Simulation summary

When a Pt-for-Si substitution (PtSi) in zinc-blende SiGe (atomically ordered alloy, net magnetization 2 μB/cell (q = 0), 1 μB/cell (q = -1)) is calculated with HISS (remark: the same atoms are lower as another defect; the spin is unsure; this method missed its lab check), the transition level above valence band (0/-1) is 0.81 eV and the transition level below conduction band (0/-1) is 0.54 eV. When Ge on Si's site next to interstitial C in diamond cubic Si [Fd-3m] (charge -1, Cs symmetry) is calculated with RPBE at r²SCAN's lattice, the mean distance from C to 3 Si neighbours (for the defect's C, 64-site cell, one k-point) is 1.793 Å. When wz-GaN with a cation-site La concentration of 16.7% (ε = -1% (biaxial), (0001) film, Ga<sub>40</sub>La<sub>8</sub>N<sub>48</sub> SQS supercell, collective wurtzite-to-wurtzite inversion via the layered-hexagonal geometry) is calculated with r²SCAN+rVV10 (remark: this method missed its lab check; real films switch at far lower fields), the intrinsic coercive field from the path's steepest slope (forward) is 45.8 MV/cm and the intrinsic coercive field from the path's steepest slope (backward) is 44.2 MV/cm. When a 3-atom Mo cluster on TiN(111), with a full layer of O in the places of the next N, and H on one O in three (most stable flat-lying geometry) is calculated with r²SCAN+rVV10 (remark: an idealized termination; the flat form isn't level), the shortest Mo-Mo distance within the cluster is 2.18 Å, the shortest distance to a surface O atom is 2.06 Å, the net Bader charge on the cluster is 0.85 e, the net Hirshfeld spin moment on the cluster is 0.9 μB and the adhesion energy against the free cluster frozen in this shape (positive if bound) is 3.39 eV. When cleavage through a sheet of Sn on Co sites in the (0001) plane of hexagonal Co [P6<sub>3</sub>/mmc] (Γ_Sn = 4.78 nm⁻² (1 per 4 primitive 2D cells), cell charge q = 0, cut between atomic planes spaced by 1.98 Å, post-cleavage state with Sn on the geometry-optimized surface) is calculated with GGA-PBEsol, the work function (of the face with Sn) is 4.41 eV. We ran HSE06 ΔSCF on r²SCAN+rVV10 geometries on an N atom (in C2H8NOSi; bonded to 2 C and Si) of the adsorbed product of the step O-SiH(NMe2)2* + H2O → O-SiH(NMe2)(OH)* + HNMe2 (earlier: SiH(NMe2)3 binds at O-H and loses NMe2 as HNMe2) on α-cristobalite SiO<sub>2</sub>(101) with 4.9 Q³ silanols/nm² (coverage = 0.61/nm2) (remark: not checked against measurements; the product may have lower forms) and found that its core-level N 1s binding-energy shift (relative to N bonded to 2 C and Si in gaseous SiH(NMe2)3) is 0.47 eV. We ran scalar-relativistic r²SCAN on a two-atom system of uncharged Mg and I in free space (projectile: I, target: Mg at rest, energy: lab frame, scattering: classical, potential: repulsive part, state: lowest found) (remark: not checked against measurements) and found that its nuclear stopping cross section (at 622 eV) is 670 eV Å², its nuclear stopping cross section (at 1866 eV) is 1170 eV Å², its nuclear stopping cross section (at 6221 eV) is 1970 eV Å² and its nuclear stopping cross section (at 18664 eV) is 2770 eV Å². We ran r²SCAN on HSE06 geometries on interstitial Ta in beta-Si3N4 [P63/m] (charge 0, spin 1/2, about S6 symmetry, nucleus: Si with 4 N at 1.73 to 1.74 Å, 5.36 Å from the atom with the most spin, mean of 6 alike) (remark: the isotropic part lacks core polarization) and found that its isotropic ²⁹Si hyperfine coupling a is -0.50 MHz and its axial ²⁹Si hyperfine coupling b (A∥ = a + 2b) is -0.09 MHz. We ran transition-state theory on ωB97M(2)//PBE0-D3(BJ) on the gas-phase reaction BBr3 + NH3 → BBr2(NH2) + HBr (remark: not checked against measurements; the barrier from the reactants' complex may be much higher) and found that its log10 of the rate per molecule in s⁻¹ under 100 Pa of the co-reactant (200 °C) is 1.9, its log10 of the rate per molecule in s⁻¹ under 100 Pa of the co-reactant (300 °C) is 2.0 and its log10 of the rate per molecule in s⁻¹ under 100 Pa of the co-reactant (400 °C) is 2.1. We ran r²SCAN + a Boltzmann size-effect model on hexagonal AlB<sub>2</sub> (aluminum boride) [P6/mmm] ((10-11)-oriented single crystal, current direction [-12-10], completely diffuse boundary scattering at the surfaces) (remark: not checked against measurements; its bulk resistivity comes from a calculation that missed its lab check) and found that its thin-film resistivity at 295 K (5 nm thick) is 13.5 μΩ cm, its thin-film resistivity at 295 K (10 nm thick) is 9.32 μΩ cm and its thin-film resistivity at 295 K (20 nm thick) is 6.90 μΩ cm. We ran ωB97M-V/C-PCM//B3LYP-D4 on the cleavage of the Si–O bond in SiH<sub>3</sub>-OH by aqueous HF<sub>2</sub>⁻ (1 M etchant, 3 more waters treated explicitly, associative channel, distinct from the lowest-lying path found) (remark: this method missed its lab check; rough, as a constrained structure stands in for a saddle) and found that its Gibbs energy barrier at 25 °C (largest rise from the reactants or any minimum reached first) is 74.0 kJ/mol. We ran r²SCAN molecular dynamics on one impact of a neutral 5 eV H atom on fluorinated monoclinic HfO2(-111), with 18.3 F per nm² (incident along the normal, aimed at a point 0.1 Å from the highest Hf atom, on a line that passes 0.54 Å from F 1.8 Å above the top and 0.10 Å from Hf at the top, slab at 0 K, depths below the host's highest atom, negative above it) (remark: the total energy wasn't well conserved; one trajectory, not a mean) and found that its kinetic energy of the projectile (at 11.8 fs) is 3.91 eV, its kinetic energy of the projectile (at 14 fs) is 4.10 eV, its kinetic energy of the projectile (at 21 fs) is 4.20 eV, its kinetic energy of the projectile (at 27.9 fs) is 3.29 eV, its kinetic energy of the projectile (at 34.8 fs) is 4.21 eV and its kinetic energy of the projectile (at 41.4 fs) is 4.29 eV. When a rutile-based superlattice of TiO<sub>2</sub> and GeO<sub>2</sub> layered parallel to the (001) plane (P21/c phase, 2/1 cation-layer periodicity, no external stress, ideal rutile frame with a ≤ b) is calculated with DFT-LDA (remark: the same calculation in r2SCAN+rVV10 missed its lab check; its symmetry isn't settled; undoped rutile TiO2 comes out much too soft), the soft-mode frequency along a is 125 cm-1, the soft-mode frequency along b is 127 cm-1, the soft-mode frequency along c is 270 cm-1, the soft-mode share of the ionic permittivity along a is 0.22, the soft-mode share of the ionic permittivity along b is 0.22 and the soft-mode share of the ionic permittivity along c is 0.86. When the reaction B-N + HF → B-F + H-N of one molecule with one B-N bond in SiBCN (amorphous, 8 at% H, model formula Si<sub>28</sub>B<sub>24</sub>N<sub>54</sub>C<sub>8</sub>H<sub>10</sub>) (for one 1.51 Å bond taken as typical, between an attacked B with 2 N and 1 C nearest neighbours and a leaving N with 1 B and 2 Si at 124° and 140° to the bond) is calculated with rev-vdW-DF2 on r²SCAN+rVV10 geometries (remark: the same calculation in r2SCAN+rVV10 missed its lab check on reaction energies; the glass is a bond-switching model; this glass's gap and easiest reactions may be those of defects; the attacked bond doesn't fully break), the reaction energy (from the free gas and the empty glass, negative if favourable) is -0.66 eV. We ran r²SCAN on the P-H pair (P<sub>Se</sub>–H<sub>i</sub>) in 2H-WSe<sub>2</sub> (2H polytype, at the measured lattice, charge 0, C3v symmetry, local vibrational mode: the 2nd highest of 4, a bend or wag of H across its bond to P, 2-fold degenerate) and found that its isotope shift of the harmonic wavenumber (D in place of the defect's H) is -164.2 cm-1 and its harmonic H/D wavenumber ratio (D in place of the defect's H) is 1.345. We ran r²SCAN+rVV10 on Hf<sub>0.5</sub>Zr<sub>0.5</sub>O<sub>2</sub>:Mg (Pca2₁, 6.25% cation-site substitution, 3.12% of O sites vacant for charge balance) (stress-free, single Hf<sub>15</sub>Zr<sub>15</sub>Mg<sub>2</sub>O<sub>62</sub> special quasirandom structure, collective polarization reversal through the nonpolar tetragonal intermediate) (remark: the tetragonal structure is distorted) and found that its volume per cation site (at the transition state) is 33.32 Å³ and its calculated band gap (at the transition state) is 4.51 eV.